Computed values

| Compound | Space group | System | measured | Method | Remark | Result |
|---|---|---|---|---|---|---|
| TiSn4 | Cmmm | - | - | rVV10 | - | theoretical energy band gap 0.00 eV |
| sodium barium niobium oxide Na2BaNb2O7 | I4/mmm | - | - | PBEsol | - | volume per atom 13.3 Å³ per atom |
| Ni-Ga compound Ni5Ga3 | Cmmm | - | - | r2SCAN | - | formation energy -0.36 eV atom⁻¹ |
| BiNa2SbO4 | C2 | - | - | r2SCAN | - | density 5.922 g/cm^3; nearest-neighbor distance averaged over all atoms 2.108 Å; lattice parameter a 7.497 Å; lattice constant b 7.383 Å; c 5.721 Å; cell angle beta (conventional cell) 128.7 degrees |
| V-Sn compound V2Sn | I4/mmm | +1.5% biaxial strain parallel to (001) | - | r2SCAN | - | lattice parameter a 3.306 Å; c 8.752 Å; density 7.657 g/cm^3; nearest-neighbor distance averaged over all atoms 2.666 Å; shortest Sn–neighbor distance in the first coordination shell 2.772 Å; longest Sn bond length in the first coordination shell 2.835 Å |
| Cd-Cu compound CdCu8 | I4/mmm | - | - | r2SCAN | - | theoretical energy band gap 0.00 eV |
| Mn4SiC2As | P-6m2 | - | - | PBEsol+DMFT | not the ground state | largest long-lived d-shell local moment in the paramagnetic state 1.212 μ_B; largest instantaneous d-shell magnetic moment 2.198 μ_B; quasiparticle mass enhancement 2.814 |
| CdZn4O5 | Immm | - | - | PBEsol | doubtful | harmonic mean of the directional hole effective masses 1.022 mₑ |
| As | Pm-3m | - | As (R-3m): Young's modulus 75.8 GPa | rVV10 | doubtful | average DOS within approximately ±0.4 eV of the Fermi level 0.385 states/eV per atom; arithmetic mean of the Voigt and Reuss shear moduli 32.04 GPa; Young's modulus (Voigt–Reuss–Hill average) 83.77 GPa; VRH Poisson's ratio 0.307 |
| HfSnS2Te2 | P-3m1 | - | - | r2SCAN+D3(BJ) | - | R(589 nm) 21.76 %; RI at 589 nm 2.148; imaginary refractive index (589 nm) 1.035; RI at 193 nm 2.192; imaginary refractive index (193 nm) 2.179 |
| ordered Cd0.25Hg0.75Te | Pmn2_1 | -2.25% biaxial strain parallel to (001) | - | Stillinger-Weber (force field) | - | strain energy per atom 7.851 meV per atom; average in-plane stress (tensile positive) -1.688 GPa |
| trifluorobromomethane (CBrF3) | Cmc2_1 | - | - | BEEF-vdW | - | formation energy -1.38 eV atom⁻¹ |
| V-Fe-Pt compound VFe2Pt2 | C2/m | -1% [010] uniaxial strain | - | PET-OMat-S (machine-learned potential) | - | strain energy per atom 0.365 meV per atom; uniaxial stress (+ tensile, − compressive) -0.850 GPa |
| TaLaN2O | Fmmm | - | - | HSE06 | - | formation energy -2.09 eV atom⁻¹ |
| V-Pd-Cu compound V3PdCu | I4mm | - | - | PBEsol | - | average DOS within approximately ±0.2 eV of the Fermi level 0.885 states/eV per atom |
| tantalum iron phosphide Ta6FeP2 | P-62m | - | - | HSE06 | - | average DOS within approximately ±0.2 eV of the Fermi level 0.560 states/eV per atom |